According to GGA-PBE, Sc4InN5 [I4/mmm] has a heat of formation of -1.42 eV atom⁻¹.
At the GGA-PBE level, PdCo [Pmm2] (spins ferromagnetic) (remark: doubtful: it includes the strain energy of another functional's geometry) shows a heat of formation of 0.09 eV atom⁻¹.